DFT results

* (11-21) grain boundary in Ru with interstitial C at site 1: PET-MAD (a learned potential) grain boundary segregation energy per defect -0.276 eV, EGB 0.47 J/m^2, excess free volume 0.305 Å
* (21-30) grain boundary in ruthenium with interstitial oxygen at both site 1 and site 2: LDA (SIESTA, unrelaxed, basis: double-ζ polarised, transmission mesh ang: 130) resistance-area product 0.6568 fΩ m²
* (11-22) grain boundary in Ru with interstitial S at site 1: r2SCAN (our DFT code, on a learned potential's structure) resistance-area product 0.636 fΩ m²
* Si hopping along Si⁰-C(for Si¹⁺)-O at a Si(110)/SiO2 interface, model A (entry 46: Si-Si 2.36 Å, Si-O-Si 146°) at +1.4% strain: PET-MAD (a learned potential) E_final − E_initial for the jump -2.91 eV, hopping barrier 0.501 eV
* Ga impurity occupying the Si site with 1 Ti, 1 Ge and 3 Si neighbours at the interface between Si0.5Ge0.5 and amorphous Ti0.50(Si,Ge)0.50 (plane 1, site 2, wide sample 9): r2SCAN (VASP, relaxed, datasets: semicore) dopant segregation energy referenced to the bulk -0.49 eV, electron SBH shift 0.0429 eV, ΔV (doped − undoped) 0.695 Å^3
* oxygen on -2%-strained Pt_ML/Au(111): BEEF-vdW (Quantum ESPRESSO) E_ads(O) at 1/4 ML -1.30 eV, adsorption energy E_ads of the O added between 1/4 and 1/2 ML -0.603 eV, differential O adsorption energy from 1/2 to 1 ML 0.635 eV, work function change at 1/4 ML -0.10 eV, ν(O–surface) at 1/4 ML coverage 417 cm-1
* N hopping along Si⁰-Si¹⁺-O at a thick Si(001)/SiO2 interface, model F (entry 10: Si-Si 2.53 Å, Si-O-Si 133°) at +1.0% strain: hybrid DFT (HSE06) formation energy referenced to the atom in crystalline Si -1.95 eV, E_final − E_initial for the jump 4.06 eV, hopping barrier 4.95 eV
* Ga diffusion via the O-Y-O path around site 2 in SiO2/Si(110) interface model C at a strain of +5.0% (Y on a Si⁴⁺ site, Si-O-Si bond angles of 123° and 140°): PET-MAD (a learned potential) E_final − E_initial for the jump 0.098 eV, hopping barrier 0.146 eV
* Sn substituting for Si in plane 5 (site 1, 4 Si neighbors) at the a-Mo0.33Si0.67/Si interface, sample 2: HSE06 + spin-orbit coupling dopant segregation energy referenced to the bulk 0.112 eV, electron SBH shift -0.0157 eV
* the insertion of AlH into H3Si-PH2: MP2 (Psi4) binding energy of the pre-reaction complex 29.29 kJ/mol, insertion activation energy ΔE‡ 37.60 kJ/mol, E(products) − E(reactants) -149.24 kJ/mol
* Se-on-Ge defect in atomic layer 2 (site 3, next to 1 Ge and 3 Si atoms) of the Si0.5Ge0.5/amorphous Ti0.33(Si,Ge)0.67 junction, sample 1: r2SCAN (VASP, relaxed) dopant segregation energy referenced to the bulk -0.73 eV, electron SBH shift -0.701 eV, ΔV (doped − undoped) 0.364 Å^3
* Ge jump along O–Si⁴⁺–O in Si(110)/SiO2 interface model A strained by -0.1% with a net charge of +1 (around 21, Si–O–Si bond angles of 141° and 117°): r2SCAN (VASP, relaxed) energy of formation relative to the atom in the silicon crystal and an identically charged host 4.43 eV, hopping barrier 0.18 eV
* Na hopping along O-Si⁴⁺-O in amorphous SiO2, model A (around 40: Si-O-Si 128° and 128°) with charge +1: PET-MAD (a learned potential) energy of formation relative to the atom in the silicon crystal and an identically charged host -3.76 eV, E_final − E_initial for the jump -0.0526 eV
* B substituting for Si in plane 4 (site 1, 4 Si neighbors) at the a-Ti0.50Si0.50/Si interface, sample 5: a tunnelling model on HSE06 + spin-orbit coupling log₁₀ of contact resistivity ρc in Ω-cm² -9.14
* Rh Σ11(113) grain boundary with Si substituted at the tight site in a 2-fold supercell: r2SCAN (VASP, on a learned potential's structure, mesh ang: 32) grain boundary segregation energy per defect 0.0457 eV, EGB 0.53 J/m^2
* a Σ5 twist (100) grain boundary in Mo, second form, with its roomy atom taken out: PET-MAD (a learned potential) grain boundary segregation energy per defect -0.241 eV, EGB 3.05 J/m^2, excess free volume 0.685 Å
* a Σ5(310) grain boundary in Cu with C in hole 1 and C for its roomy atom, in a 2-fold cell: LDA (CP2K, on a learned potential's structure, mesh ang: 20, transmission mesh ang: 65) resistance-area product 0.6351 fΩ m²
* In-doped a-Ti0.50(Si,Ge)0.50/Si0.5Ge0.5 contact sample 4 (dopant on Si site 1, plane 3, coordination: 3 Ge + 1 Si): a tunnelling model on r2SCAN (VASP, relaxed, force limit: 0.01, spin orbit: False) log₁₀ of contact resistivity ρc in Ω-cm² -9.22
* Σ3 twist (110) grain boundary in Cu, second form, with its roomy atom taken out and its tight atom taken out, in a 2-fold cell: PET-MAD (a learned potential) grain boundary segregation energy per defect -0.369 eV, EGB 1.27 J/m^2, excess free volume 0.415 Å
* a Σ5(310) grain boundary in Mo with S in hole 1 and C for its tight atom: LDA (SIESTA, on a learned potential's structure, single-ζ) resistance-area product 1.561 fΩ m²
* Σ3(111) GB in Mo with S segregated to the small-volume substitutional site: LDA (VASP, on a learned potential's structure) grain boundary segregation energy per defect -2.20 eV, EGB -0.0488 J/m^2
* Si hop via Si0–Si2+–O at the (001) Si/SiO2 interface (model B, strain ε = +7.0%, entry 46, d_Si–Si = 2.34 Å, θ_Si–O–Si = 150°): hybrid DFT (HSE06) formation energy referenced to the atom in crystalline Si 3.09 eV, E_final − E_initial for the jump 0.189 eV
* substitutional In on Si site 2 (3 Co and 4 Si neighbors) in layer 1 of the a-Co0.50Si0.50/Si interface (sample 1): a tunnelling model on r2SCAN (our DFT code, on VASP's structure) log₁₀ of contact resistivity ρc in Ω-cm² -9.17
* Σ13(134) grain boundary in Cu with S in hole 1 and O in hole 2 and O for its tight atom: PET-MAD (a learned potential) grain boundary segregation energy per defect -1.01 eV, EGB -0.583 J/m^2, excess free volume 1.07 Å
* Si hopping along Si²⁺-CH2(for O)-Si²⁺ at a Si(001)/SiO2 interface, model A (across 10: Si-O-Si 139°): PET-MAD (a learned potential) E_final − E_initial for the jump -0.0902 eV, hopping barrier 0.507 eV
* atomic oxygen on a -2% strained Ru(0001) surface: r2SCAN (VASP, four layers) E_ads(O) at 1/4 ML -2.89 eV, work function change at 1/4 ML 0.18 eV, ν(O–surface) at 1/4 ML coverage 517 cm-1
* H3Si–Cl bond insertion by SiHF: ωB97M-V (PySCF) binding energy of the pre-reaction complex 22.54 kJ/mol, insertion activation energy ΔE‡ 13.15 kJ/mol, E(products) − E(reactants) -186.29 kJ/mol
* As-for-Si substitution at plane 4, site 1 (4-fold coordinated by Si) in wide sample 5 of the a-Ti0.50Si0.50-on-Si contact: r2SCAN (VASP, relaxed) dopant segregation energy referenced to the bulk -0.476 eV, electron SBH shift -0.459 eV, ΔV (doped − undoped) 0.683 Å^3
* oxygen diffusion along O–Si⁴⁺–O around site 16 in model B of the Si(001)/SiO2 interface (Si–O–Si bond angles of 143° and 152°) at an applied strain of +2.0% and a net charge of +1: HSE06 (VASP, on a learned potential's structure) energy of formation relative to the atom in the silicon crystal and an identically charged host 4.27 eV, hopping barrier 0.911 eV
* O–Si⁴⁺–O migration pathway of tellurium around site 32 at the interface between Si(001) and SiO2 (model A, Si–O–Si angles of 167° and 165°): PET-MAD (a learned potential) formation energy referenced to the atom in crystalline Si 2.87 eV, hopping barrier 1.04 eV
* chemisorbed oxygen on Ti(0001): BEEF-vdW (VASP) E_ads(O) at 1/4 ML -5.74 eV, work function change at 1/4 ML -0.04 eV, ν(O–surface) at 1/4 ML coverage 452 cm-1
* atomic oxygen on a -3% strained Co(0001) surface: the mean of r2SCAN and BEEF-vdW (remark: may be unconverged) work function change at 1/4 ML 0.83 eV